{"formula": "InGaZnO₄ in the amorphous state", "case": "Zn atom (bonded to 4 O; 3.18 Å from the defect) at an O vacancy (charge 0; the missing O was bonded to 1 In, 1 Ga and 2 Zn; nearest metals Ga at 1.8 Å, In at 2.3 Å, Zn at 2.5 Å, Zn at 2.5 Å and Zn at 3.2 Å)", "xc": "DFT (r2SCAN)", "remark": "such values missed their lab check; a learned potential made the glass", "C_Q(⁶⁷Zn) [MHz]": 15.4, "EFG asymmetry parameter η": 0.51}